First-principles data

We ran DFT-r2SCAN on a metal with a share of the trapped electrons at an O vacancy holding one H (charge -1; with two electrons trapped on metals) in amorphous InGaZnO4 (remark: such values missed their lab check; a learned potential made the glass; some sites may ionize in a larger cell; some sites include a lasting rearrangement of the glass; most sites are probably less stable than at charge +1) and found that its magnitude of the ⁶⁷Zn quadrupole coupling constant C_Q, averaged over 27 sites where the metal is Zn is 21.5 MHz, its minimum magnitude of the ⁶⁷Zn quadrupolar coupling constant C_Q over 27 sites where that atom is Zn is 9.0 MHz, its maximum magnitude of the ⁶⁷Zn quadrupolar coupling constant C_Q over 27 sites where that atom is Zn is 48.1 MHz, its standard deviation (1σ) of the magnitude of the ⁶⁷Zn quadrupolar coupling constant C_Q over 27 Zn sites is 10.0 MHz, its mean ⁶⁷Zn abs(C_Q), 5 sites bonded to 2 O and 1 H is 27.9 MHz and its magnitude of the ⁶⁷Zn quadrupole coupling constant C_Q (e²qQ/h), mean of 15 sites bonded to 3 O is 19.0 MHz.